Formula; System; Method; Remark; ⁶⁷Zn quadrupolar coupling constant C_Q [MHz]
low-density amorphous InGaZnO4 (5.24 g/cm³); "Zn atom (bonded to 3 O; to 4 O without the defect; 2.48 Å from the defect) at an O vacancy (charge 0; the missing O was bonded to 1 Ga and 3 Zn; nearest metals Ga at 1.6 Å, Zn at 1.7 Å, Zn at 2.5 Å, Zn at 2.6 Å and Zn at 3.7 Å)"; HSE06 on r²SCAN geometries; "such values missed their lab check; a learned potential made the glass"; 52.9